Computed values

O vacancy near the interface of SiO2 on Si3N4, at a depth of 2.7 Å in amorphous SiO2 from interface 1, 2-fold coordinated by Si by r2SCAN meta-GGA (remark: one site in one model; shallow levels aren't counted) → stable charge state at the a-Si3N4 VBM 2 e, thermodynamically stable charge state for EF at the a-Si3N4 CBM -1 e